Ni₂AuInSb in P3m1 / MACE-MPA-0 (machine-learned potential) / softest optical mode frequency at q = 0 (negative if unstable): 61.73 cm^-1
SnMgS₂ in P4mm / rev-vdW-DF2 / softest optical mode frequency at q = 0 (negative if unstable): 68.05 cm^-1
ScCl₃ in R3̄ / DFT (LDA) / softest optical mode frequency at q = 0 (negative if unstable): 87.84 cm^-1
PtSe in P4₂/mmc / DFT (PBEsol) / softest optical mode frequency at q = 0 (negative if unstable): 90.49 cm^-1
Ni₂GaBi in Pmn2₁ / MACE-MPA-0 (machine-learned potential) / softest optical mode frequency at q = 0 (negative if unstable): 64.28 cm^-1
GaAl₂P₃ in P3m1 / DFT (PBE) / softest optical mode frequency at q = 0 (negative if unstable): 81.80 cm^-1 / average high-frequency dielectric constant: 8.918 / mean long-wavelength refractive index: 2.986
SnS2, sheet / DFT (PBE) / softest optical mode frequency at q = 0 (negative if unstable): 188.3 cm^-1
La2ScAlO6 in P4/mmm / DFT (PBEsol) (remark: doubtful) / softest optical mode frequency at q = 0 (negative if unstable): -116.0 cm^-1
PbTi₂SiO₆ in P4mm / MACE-MPA-0 (machine-learned potential) / softest optical mode frequency at q = 0 (negative if unstable): -119.5 cm^-1
GaBP₂ in R3m, +1.6% biaxial strain in the (0001) plane / PBEsol+D3(BJ) / softest optical mode frequency at q = 0 (negative if unstable): 116.7 cm^-1
ZrSi2C2Sn in Imm2 / MACE-MPA-0 (machine-learned potential) / softest optical mode frequency at q = 0 (negative if unstable): 58.21 cm^-1
ordered Ge₀.₂₅Si₀.₇₅ in R3m, -2% biaxial strain in the (0001) plane / DFT (LDA) / softest optical mode frequency at q = 0 (negative if unstable): 93.72 cm^-1
ordered Mg₀.₅Cd₀.₅Te in P4/mmm / DFT (r2SCAN) / softest optical mode frequency at q = 0 (negative if unstable): 35.02 cm^-1
orthorhombic BaTiO₃, -1.2% biaxial strain in the (001) plane / DFT (PBEsol) / softest optical mode frequency at q = 0 (negative if unstable): 131.6 cm^-1 / average high-frequency dielectric constant: 6.053 / mean long-wavelength refractive index: 2.460; vs measured: unstrained BaTiO3 (P4mm): electronic permittivity 5.8 (square of refractive index); unstrained BaTiO3 (orthorhombic, Amm2): refractive index 2.395 (at 589 nm, least principal value)
Ge₂CO₂, sheet, +3% biaxial strain in its plane / PET-MAD-S 1.6 (machine-learned potential) / softest optical mode frequency at q = 0 (negative if unstable): 175.1 cm^-1
SnBi in I4̄m2 / DFT (PBE) / softest optical mode frequency at q = 0 (negative if unstable): 39.15 cm^-1
tetragonal PbTiO₃ in P4mm, -1.5% uniaxial strain along [001] / DFT (PBE) / softest optical mode frequency at q = 0 (negative if unstable): 95.65 cm^-1 / average high-frequency dielectric constant: 6.228 / mean long-wavelength refractive index: 2.496 / signed birefringence (nε − nω): -0.074; vs measured: unstrained PbTiO3 (P4mm): electronic permittivity 7 (300 K); unstrained PbTiO3 (tetragonal, P4mm): refractive index 2.75 (at 589 nm)
orthorhombic tridymite (SiO₂) in C222₁, +2.4% biaxial strain in the (001) plane / DFT (PBE) / softest optical mode frequency at q = 0 (negative if unstable): 39.36 cm^-1 / average high-frequency dielectric constant: 2.139 / mean long-wavelength refractive index: 1.463; vs measured: unstrained SiO2 (amorphous): electronic permittivity 2.13 (293 K, square of refractive index), refractive index 1.45 (infrared)
ordered Hg₀.₅Zn₀.₅S in P3m1 / DFT (PBE) / softest optical mode frequency at q = 0 (negative if unstable): 38.57 cm^-1
SrTiO₃ in Imma, on the lattice of SrSnO3 / DFT (PBEsol) / softest optical mode frequency at q = 0 (negative if unstable): -286.9 cm^-1 / average high-frequency dielectric constant: 6.643 / mean long-wavelength refractive index: 2.577; vs measured: unstrained SrTiO3 (Pm-3m): refractive index 2.49; unstrained SrTiO3 (perovskite, Pm-3m): electronic permittivity 5.2
Ga2NP in P3m1, +1.2% uniaxial strain along [0001] / DFT (r2SCAN) / softest optical mode frequency at q = 0 (negative if unstable): 98.28 cm^-1
TaNbMn2Ru4 in R-3m / MACE-MPA-0 (machine-learned potential) / softest optical mode frequency at q = 0 (negative if unstable): 103.3 cm^-1
PbZnTe2 in P63mc / rVV10 / softest optical mode frequency at q = 0 (negative if unstable): 17.30 cm^-1
Na₂ReSe₄ in P6̄2m / MACE-MPA-0 (machine-learned potential) (remark: doubtful: it relaxed to a cell whose proportions differ from the given one's by over 8%) / softest optical mode frequency at q = 0 (negative if unstable): -49.71 cm^-1